Calculated properties

Task: estimate the r2SCAN+D3(BJ) result for hexagonal AsClTe (space group No. 186) (+2.4% axial strain along [1-100] at fixed cross-section) (remark: without LO-TO splitting).
Answer: highest zone-center phonon 257 cm⁻¹